Computed values

## In2Ga4As5Sb (space group Pm), neutral As vacancy (site 2 of 5), 48-atom cell, from the pure elements
HSE06 hybrid DFT results
remark: doubtful: it includes the strain energy of another functional's geometry
defect formation energy: 3.06 eV

## Pb3Zr2TiO9 (space group Amm2), neutral Pb vacancy (site 2 of 2), 30-atom cell, from the pure elements
r2SCAN meta-GGA results
defect formation energy: 5.02 eV

## Zr5Sb3P (space group P63/mcm), neutral N interstitial, 36-atom cell, from the pure elements
DFT-LDA results
remark: doubtful: it includes the strain energy of another functional's geometry
defect formation energy: -0.47 eV

## Sr6ZnBi2 (space group P31m, #157), neutral V_Sr (11-fold site), relative to the pure elements, supercell of 27 atoms
r2SCAN meta-GGA results
defect formation energy: 0.52 eV

## RhNi4CuAl6 (space group Amm2, #38), neutral H_i, relative to the pure elements, supercell of 24 atoms
r2SCAN meta-GGA results
defect formation energy: 0.83 eV

## La4NiGa3 (space group Pmm2, #25), neutral La_Ni, relative to the pure elements, supercell of 32 atoms
vdW-DF2 results
remark: doubtful: it includes the strain energy of another functional's geometry
defect formation energy: 2.94 eV

## MgIn2HfO6 (space group R3, #146), neutral In_Hf, relative to the pure elements, supercell of 40 atoms
HSE06 hybrid DFT results
remark: doubtful: it includes the strain energy of another functional's geometry
defect formation energy: 8.87 eV

## Nb3Cu (space group P4/nmm), neutral Cu-on-Nb antisite (next to 1 Cu and 13 Nb), 32-atom cell, Cu-rich
r2SCAN meta-GGA results
defect formation energy: 0.69 eV

## Mg2SnZnO4 (space group Pm, #6), neutral Zn_Mg (site 1 of 2), relative to the pure elements, supercell of 32 atoms
MACE-MPA-0 (machine-learned potential) results
defect formation energy: 2.38 eV

## NaC2O2 (space group P2_1/c, #14), neutral V_C (site 1 of 2), relative to the pure elements, supercell of 40 atoms
MACE-MPA-0 (machine-learned potential) results
defect formation energy: 0.89 eV

## TiWP2 (space group P-3m1, #164), neutral V_Ti, relative to the pure elements, supercell of 36 atoms
r2SCAN meta-GGA results
defect formation energy: 3.36 eV

## Y2Sc4AlN7 (space group R-3m, #166), neutral V_N (site 2 of 4), relative to the pure elements, supercell of 42 atoms
r2SCAN+SOC results
defect formation energy: 3.77 eV

## SnGe15 (space group Amm2, #38), neutral V_Ge (site 4 of 11), Sn-rich limit, 32-atom supercell
HSE06 hybrid DFT results
remark: doubtful: it includes the strain energy of another functional's geometry
defect formation energy: 3.02 eV

## ScHf3Zr2 (space group P-62m, #189), neutral Zr_Sc, relative to the pure elements, supercell of 48 atoms
r2SCAN+D3(BJ)-ATM results
defect formation energy: 0.11 eV

## La2Fe2GeSi (space group P4mm, #99), neutral Fe_Ge, relative to the pure elements, supercell of 24 atoms
MACE-MPA-0 (machine-learned potential) results
defect formation energy: 1.97 eV

## Mg7Zn (space group P-6m2, #187), neutral Zn_Mg (site 1 of 3), Zn-rich limit, 48-atom supercell
DFT-LDA results
remark: doubtful: it includes the strain energy of another functional's geometry
defect formation energy: 0.35 eV

## Ga8Se3S5 (space group P1, #1), neutral V_S (site 2 of 5), relative to the pure elements, supercell of 32 atoms
PBEsol+D3 results
remark: doubtful: it includes the strain energy of another functional's geometry
defect formation energy: 3.37 eV

## SrAuAl4Ge2 (space group R-3m, #166), neutral V_Sr, relative to the pure elements, supercell of 32 atoms
GGA-PBEsol results
defect formation energy: 3.33 eV

## BaPdP (space group P2_13, #198), neutral V_Ba, relative to the pure elements, supercell of 24 atoms
r2SCAN+SOC results
remark: doubtful: it includes the strain energy of another functional's geometry
defect formation energy: 3.14 eV

## Ti6Bi2N (space group P-3m1, #164), neutral Bi_i, relative to the pure elements, supercell of 27 atoms
DFT-LDA results
remark: doubtful: it includes the strain energy of another functional's geometry
defect formation energy: 3.31 eV

## Hf3TaSe8 (space group P-3m1, #164), neutral V_Se (site 1 of 4), relative to the pure elements, supercell of 36 atoms
r2SCAN+D3(BJ) results
defect formation energy: 4.10 eV

## TaWMoSe6 (space group Cm, #8), neutral V_Se (site 1 of 6), relative to the pure elements, supercell of 27 atoms
PET-MAD-S 1.6 (machine-learned potential) results
remark: doubtful: it includes the strain energy of another functional's geometry
defect formation energy: 3.14 eV

## TaSn3S4Se4 (space group P2/m, #10), neutral V_Se (next to 1 Sn and 2 Ta), relative to the pure elements, supercell of 24 atoms
SOGGA results
remark: doubtful: it includes the strain energy of another functional's geometry
defect formation energy: 1.72 eV

## In3Al2N5 (space group Imm2, #44), neutral V_In (site 2 of 2), relative to the pure elements, supercell of 30 atoms
DFT-LDA results
remark: doubtful: it includes the strain energy of another functional's geometry
defect formation energy: 6.75 eV